{"formula": "BiSbSe2S", "sg": "P3m1", "xc": "r²SCAN+D4", "lowest zone-center optical phonon frequency [cm-1]": 43, "highest Γ-point phonon frequency including LO–TO splitting [cm-1]": 253, "average polar-mode frequency ⟨ω⟩ [cm-1]": 57}
{"formula": "KNa2PO4", "sg": "P21/m", "xc": "r²SCAN+rVV10", "lowest zone-center optical phonon frequency [cm-1]": -34, "highest Γ-point phonon frequency including LO–TO splitting [cm-1]": 1145}
{"formula": "PbSn2Br6", "sg": "C2/m, no. 12", "xc": "r²SCAN+rVV10", "lowest zone-center optical phonon frequency [cm-1]": -14, "highest Γ-point phonon frequency including LO–TO splitting [cm-1]": 180}
{"formula": "vanadium antimonate (VSbO4)", "sg": "P2_1/m, no. 11", "xc": "r²SCAN+rVV10", "lowest zone-center optical phonon frequency [cm-1]": 45, "highest Γ-point phonon frequency including LO–TO splitting [cm-1]": 974, "minimum eigenvalue of the static dielectric tensor": 6.34}
{"formula": "NaAlSiO4", "sg": "P213", "xc": "r²SCAN+rVV10", "lowest zone-center optical phonon frequency [cm-1]": -41, "highest Γ-point phonon frequency including LO–TO splitting [cm-1]": 1166}
{"formula": "Na2MgGeS4", "sg": "Pc", "xc": "r²SCAN+rVV10", "lowest zone-center optical phonon frequency [cm-1]": 74, "highest Γ-point phonon frequency including LO–TO splitting [cm-1]": 459, "average polar-mode frequency ⟨ω⟩ [cm-1]": 168}
{"formula": "sodium hexafluorostannate (Na2SnF6)", "sg": "P4_2/mnm, no. 136", "xc": "r²SCAN+rVV10", "lowest zone-center optical phonon frequency [cm-1]": 10, "highest Γ-point phonon frequency including LO–TO splitting [cm-1]": 610}
{"formula": "Cs2TeI2Cl4", "sg": "C2/m, no. 12", "xc": "r²SCAN+rVV10", "lowest zone-center optical phonon frequency [cm-1]": 28, "highest Γ-point phonon frequency including LO–TO splitting [cm-1]": 270}
{"formula": "MgBe2P2", "sg": "P-3m1, no. 164", "xc": "r²SCAN+rVV10", "lowest zone-center optical phonon frequency [cm-1]": 172, "highest Γ-point phonon frequency including LO–TO splitting [cm-1]": 574}
{"formula": "rubidium dibromoiodide (RbIBr2)", "sg": "P2_1/m, no. 11", "xc": "r²SCAN+rVV10", "lowest zone-center optical phonon frequency [cm-1]": 9, "highest Γ-point phonon frequency including LO–TO splitting [cm-1]": 203}
{"formula": "PbY2Br4Cl4", "sg": "C2/m, no. 12", "xc": "rev-vdW-DF2", "lowest zone-center optical phonon frequency [cm-1]": 24, "highest zone-centre vibrational wavenumber excluding the longitudinal-optical (LO) shift [cm-1]": 266}
{"formula": "MoP2H", "sg": "R-3m, no. 166", "xc": "r²SCAN+rVV10", "lowest zone-center optical phonon frequency [cm-1]": 68, "highest Γ-point phonon frequency including LO–TO splitting [cm-1]": 2387}
{"formula": "mercury(II) iodate (Hg(IO3)2)", "sg": "P2_1/c, no. 14", "xc": "r²SCAN+rVV10", "lowest zone-center optical phonon frequency [cm-1]": 30, "highest Γ-point phonon frequency including LO–TO splitting [cm-1]": 815, "minimum eigenvalue of the static dielectric tensor": 10.33}
{"formula": "ZnGeClF3", "sg": "Pmn2_1, no. 31", "xc": "r²SCAN+D4", "lowest zone-center optical phonon frequency [cm-1]": 11, "highest Γ-point phonon frequency including LO–TO splitting [cm-1]": 562, "minimum eigenvalue of the static dielectric tensor": 4.27}
{"formula": "As2SO6", "sg": "P21212", "xc": "r²SCAN+D4", "lowest zone-center optical phonon frequency [cm-1]": 47, "highest Γ-point phonon frequency including LO–TO splitting [cm-1]": 1310, "minimum eigenvalue of the static dielectric tensor": 4.42}
{"formula": "RbKPdTe2", "sg": "Imm2, no. 44", "xc": "r²SCAN+rVV10", "lowest zone-center optical phonon frequency [cm-1]": 46, "highest Γ-point phonon frequency including LO–TO splitting [cm-1]": 203}
{"formula": "Li2Si6O13", "sg": "Cc, no. 9", "xc": "r²SCAN+rVV10", "lowest zone-center optical phonon frequency [cm-1]": 43, "highest Γ-point phonon frequency including LO–TO splitting [cm-1]": 1264}
{"formula": "LiF2", "sg": "C2/m", "xc": "r²SCAN+rVV10", "lowest zone-center optical phonon frequency [cm-1]": 63, "highest Γ-point phonon frequency including LO–TO splitting [cm-1]": 819}
{"formula": "Cs2BiCl3F2", "sg": "Cmcm, no. 63", "xc": "r²SCAN+rVV10", "lowest zone-center optical phonon frequency [cm-1]": 18, "highest Γ-point phonon frequency including LO–TO splitting [cm-1]": 389}
{"formula": "NaBP2O7", "sg": "P2_1/c, no. 14", "xc": "r²SCAN+rVV10", "lowest zone-center optical phonon frequency [cm-1]": 34, "highest Γ-point phonon frequency including LO–TO splitting [cm-1]": 1339}
{"formula": "lithium trisilicate (Li2Si3O7)", "sg": "Pbcm, no. 57", "xc": "r²SCAN+rVV10", "lowest zone-center optical phonon frequency [cm-1]": 56, "highest Γ-point phonon frequency including LO–TO splitting [cm-1]": 1268}
{"formula": "KGaSe2", "sg": "I4/mcm, no. 140", "xc": "r²SCAN+rVV10", "lowest zone-center optical phonon frequency [cm-1]": 84, "highest Γ-point phonon frequency including LO–TO splitting [cm-1]": 279}
{"formula": "Rb2LiBiF6", "sg": "P4/mmm, no. 123", "xc": "HSE06 hybrid DFT", "lowest zone-center optical phonon frequency [cm-1]": -103, "highest zone-centre vibrational wavenumber excluding the longitudinal-optical (LO) shift [cm-1]": 433}
{"formula": "CsIO2F2", "sg": "Pca2_1, no. 29", "xc": "r²SCAN+rVV10", "lowest zone-center optical phonon frequency [cm-1]": 28, "highest Γ-point phonon frequency including LO–TO splitting [cm-1]": 850, "average polar-mode frequency ⟨ω⟩ [cm-1]": 83}